First-principles data

The reaction Si-H* + SiCl4 → Si-SiCl3* + HCl (ligand exchange on a hydrogen-ended surface) on Si(100)-(2×1), with one H on each dimer atom (1.18 nm² cell) was studied in transition-state theory on ωB97M-V//r2SCAN+rVV10 (remark: not checked against measurements), where its log10 of the rate of crossing the barrier in s⁻¹ (from the gas at 1 Torr, per free site, 100 °C) equals -22.4, its log10 of the rate of crossing the barrier in s⁻¹ (from the gas at 1 Torr, per free site, 200 °C) equals -17.2, its log10 of the rate of crossing the barrier in s⁻¹ (from the gas at 1 Torr, per free site, 300 °C) equals -13.8, its log10 of the rate of crossing the barrier in s⁻¹ (from the gas at 1 Torr, per free site, 400 °C) equals -11.3, its log10 of the rate constant of crossing the barrier in s⁻¹ (from the adsorbed state, 100 °C) equals -16.0 and its log10 of the rate constant of crossing the barrier in s⁻¹ (from the adsorbed state, 200 °C) equals -9.9.
The reaction O-SiH(NMe2)2* + H2O → O-SiH(NMe2)(OH)* + HNMe2 (co-reactant's ligand exchange; following O-H* + SiH(NMe2)3 → O-SiH(NMe2)2* + HNMe2; the grafted Si is bonded to one O of the surface) on hydroxylated (101) surface of α-cristobalite SiO₂, 4.9 OH nm⁻², all single silanols (1.63 nm² surface cell) was studied in transition-state theory on r2SCAN+rVV10 (remark: this method missed its lab check on barriers; a higher saddle may lie on the way), where its log10 of the rate of crossing the barrier in s⁻¹ (from the gas at 1 Torr, per free site, 100 °C) equals -0.1, its log10 of the rate of crossing the barrier in s⁻¹ (from the gas at 1 Torr, per free site, 200 °C) equals 0.1, its log10 of the rate of crossing the barrier in s⁻¹ (from the gas at 1 Torr, per free site, 300 °C) equals 0.3, its log10 of the rate of crossing the barrier in s⁻¹ (from the gas at 1 Torr, per free site, 400 °C) equals 0.4, its log10 of the rate constant of crossing the barrier in s⁻¹ (from the adsorbed state, 100 °C) equals 1.4 and its log10 of the rate constant of crossing the barrier in s⁻¹ (from the adsorbed state, 200 °C) equals 3.6.
The reaction Si2H6(g) → Si2H5* + H* (dissociative adsorption; Si2H5 goes to the Ge atom and H to the Si atom) at two bonded surface atoms (bare Si and bare Ge) on otherwise hydrogen-terminated Si(110) surface (1.25 nm² surface cell) was studied in transition-state theory on HSE06-D3(BJ)//r2SCAN+rVV10 with a CCSD(T) cluster correction (remark: r2SCAN+rVV10 missed its lab check on barriers), where its log10 of the rate of crossing the barrier in s⁻¹ (from the gas at 1 Torr, per free site, 400 °C) equals 1.1, its log10 of the rate of crossing the barrier in s⁻¹ (from the gas at 1 Torr, per free site, 600 °C) equals 1.3, its log10 of the rate of crossing the barrier in s⁻¹ (from the gas at 1 Torr, per free site, 800 °C) equals 1.4, its log10 of the rate of crossing the barrier in s⁻¹ (from the gas at 1 Torr, per free site, 1000 °C) equals 1.5, its log10 of the rate constant of crossing the barrier in s⁻¹ (from the adsorbed state, 400 °C) equals 8.8 and its log10 of the rate constant of crossing the barrier in s⁻¹ (from the adsorbed state, 600 °C) equals 9.6.
Within transition-state theory on HSE06-D3(BJ)//r2SCAN+rVV10, the etch step (*Ge)3GeCl + HF(g) → (*Ge)2GeClF + *GeH (HF breaking the Ge-Ge back bond) on Ge(111), with one Cl on each top Ge atom (1.25 nm² cell) (remark: r2SCAN+rVV10 missed its lab check on barriers) is found to have a log10 of the rate of crossing the barrier in s⁻¹ (from the gas at 1 Torr, per free site, 25 °C) of -37.3, a log10 of the rate of crossing the barrier in s⁻¹ (from the gas at 1 Torr, per free site, 250 °C) of -20.2, a log10 of the rate of crossing the barrier in s⁻¹ (from the gas at 1 Torr, per free site, 600 °C) of -11.0 and a log10 of the rate constant of crossing the barrier in s⁻¹ (from the adsorbed state, 25 °C) of -30.7.